| compound | system | theory | remark | Bader charge of F with the core hole (hole charge included) [e] | gain in QTAIM electron population of the adsorbate due to the core hole (exaggerates the charge transfer) |
|---|---|---|---|---|---|
| hydroxylated α-Al2O3(0001) slab carrying 15.3 bridging OH groups per square nanometer of surface | F atom (bonded to Mo) of intact adsorbed MoF6, coverage 0.73 per nm² | r2SCAN on r2SCAN+rVV10 geometries | a bond of the surface opens; less sure, as electrons probably drifted into a level that the hole pulls down; a charge-transfer final state, so the main line may lie higher | 0.07 | 0.50 |